Simulation summary

crystal & case & method & remark & result \\
\hline
amorphous In-Ga-Zn-O (In:Ga:Zn = 2:1:3) & 24 In atoms, no defects, quench #2 & r²SCAN & such values missed their lab check, which had only other elements; a learned potential made the glass & mean absolute ¹¹⁵In NQCC (C_Q) over all In nuclei 226 MHz; ⟨abs(C_Q)⟩ of ¹¹⁵In over the 15 sites with 5 In–O bonds each 231 MHz; ⟨abs(C_Q)⟩ of ¹¹⁵In over the 8 sites with 6 In–O bonds each 216 MHz \\
amorphous In-Ga-Zn-O (In:Ga:Zn = 2:1:2) & 28 In atoms, no defects, quench #1 & r²SCAN & such values missed their lab check, which had only other elements; a learned potential made the glass & mean absolute ¹¹⁵In NQCC (C_Q) over all In nuclei 208 MHz; ⟨abs(C_Q)⟩ of ¹¹⁵In over the 16 sites with 5 In–O bonds each 211 MHz; ⟨abs(C_Q)⟩ of ¹¹⁵In over the 9 sites with 6 In–O bonds each 202 MHz \\
amorphous In-Ga-Zn-O (In:Ga:Zn = 5:1:3) & 40 In atoms, no defects, quench #4 & r²SCAN & such values missed their lab check, which had only other elements; a learned potential made the glass & mean absolute ¹¹⁵In NQCC (C_Q) over all In nuclei 207 MHz; ⟨abs(C_Q)⟩ of ¹¹⁵In over the 18 sites with 5 In–O bonds each 229 MHz; ⟨abs(C_Q)⟩ of ¹¹⁵In over the 22 sites with 6 In–O bonds each 190 MHz \\
amorphous In-Ga-Zn-O (In:Ga:Zn = 2:1:1) & 36 In atoms, no defects, quench #3 & LAK on r2SCAN geometries & such values missed their lab check, which had only other elements; a learned potential made the glass & mean absolute ¹¹⁵In NQCC (C_Q) over all In nuclei 199 MHz; ⟨abs(C_Q)⟩ of ¹¹⁵In over the 15 sites with 5 In–O bonds each 210 MHz; ⟨abs(C_Q)⟩ of ¹¹⁵In over the 20 sites with 6 In–O bonds each 187 MHz \\
low-density a-InGaZnO$_4$ model with ρ = 5.24 g·cm⁻³ & 24 In atoms, no defects, quench #3 & r²SCAN & such values missed their lab check, which had only other elements; a learned potential made the glass & mean absolute ¹¹⁵In NQCC (C_Q) over all In nuclei 226 MHz; ⟨abs(C_Q)⟩ of ¹¹⁵In over the 15 sites with 5 In–O bonds each 243 MHz; ⟨abs(C_Q)⟩ of ¹¹⁵In over the 7 sites with 6 In–O bonds each 178 MHz \\
amorphous In-Zn oxide (In:Zn = 1:1) & 36 In atoms, defect-free, quenched sample 1 & LAK on r2SCAN geometries & such values missed their lab check, which had only other elements; a learned potential made the glass & mean absolute ¹¹⁵In NQCC (C_Q) over all In nuclei 202 MHz; ⟨abs(C_Q)⟩ of ¹¹⁵In over the 16 sites with 5 In–O bonds each 228 MHz; ⟨abs(C_Q)⟩ of ¹¹⁵In over the 18 sites with 6 In–O bonds each 160 MHz \\
amorphous In-Ga-Zn-O (In:Ga:Zn = 3:1:2) & defect-free & r²SCAN & such values missed their lab check, which had only other elements; a learned potential made the glass & average magnitude of the ¹¹⁵In quadrupole coupling constant C_Q (mean of 7 melt-quenched structures) 207 MHz; smallest site-averaged ¹¹⁵In C_Q magnitude among 7 quenched models 193 MHz; highest per-sample mean magnitude of the ¹¹⁵In nuclear quadrupole coupling constant C_Q across 7 quenched samples 220 MHz; scatter (1σ) of the mean size of the quadrupole coupling C_Q of ¹¹⁵In (over 7 quenched samples) 11 MHz \\
amorphous In-Zn oxide (In:Zn = 2:1) & 48 In atoms, defect-free, quenched sample 1 & r²SCAN & such values missed their lab check, which had only other elements; a learned potential made the glass & mean absolute ¹¹⁵In NQCC (C_Q) over all In nuclei 221 MHz; ⟨abs(C_Q)⟩ of ¹¹⁵In over the 3 sites with 4 In–O bonds each 274 MHz; ⟨abs(C_Q)⟩ of ¹¹⁵In over the 19 sites with 5 In–O bonds each 246 MHz; ⟨abs(C_Q)⟩ of ¹¹⁵In over the 26 sites with 6 In–O bonds each 198 MHz \\